DFT results

crystal	space group	case	functional	remark	result
Pb2SnHfO6	P4/mmm	-	PBE	-	volume 14 Å³/atom
BiIn3Se3Te3	-	sheet	PBEsol	doubtful: the gap is so narrow that the bands may be inverted	hole conductivity effective mass (directional harmonic mean) 0.382 m_e